DFT results

Crystal	Space group	System	Theory	²⁷Al nuclear quadrupole coupling constant (NQCC) [MHz]	Site spin magnetisation (Voronoi-cell integration) [electrons]
wurtzite AlN	P63mc	B on Al's site next to Ca on Al's site, charge 0, spin 1/2, about Cs symmetry, nucleus: Al with 4 N at 1.82 to 1.91 Å, 1.91 Å from the atom with the most spin, mean of 2 alike	DD-PBE0 on HSE06 geometries	5.54	0.000
sapphire (Al2O3)	-	Nb dopant on an Al site, charge 0, spin 1, about C3 symmetry, nucleus: Al with 6 O at 1.84 to 2.00 Å, 3.49 Å from the atom with the most spin, mean of 3 alike	PBEsol on HSE06 geometries	-4.78	0.005